Simulation summary

trigonal Rb2SeO3 in P321 / HSE06 hybrid DFT / calculated VBM–CBM gap: 5.66 eV
triclinic ordered SnSe1.5S0.5 in P-1 / HSE06 hybrid DFT / calculated VBM–CBM gap: 1.11 eV
monoclinic C2H8Cl6CuNZr in P2_1/c / HSE06 hybrid DFT / calculated VBM–CBM gap: 3.66 eV
trigonal Ba3MnSn2O9 in P-3m1 / HSE06 hybrid DFT / calculated VBM–CBM gap: 2.13 eV
tetragonal Sr3LaV4O12 in I4/m / r2SCAN+U / calculated VBM–CBM gap: 0.00 eV
trigonal TlCaUCl6 in P-31c / HSE06 hybrid DFT / calculated VBM–CBM gap: 3.12 eV
IrOCl3 in P42/mnm / HSE06 hybrid DFT / calculated VBM–CBM gap: 0.85 eV
rhombohedral AcIBrF in R3m / r2SCAN+rVV10 / calculated VBM–CBM gap: 3.99 eV